DFT results

Task: estimate the r²SCAN result for MgCoH3 (R-3c).
Answer: net magnetic moment μ 0.00 μB per atom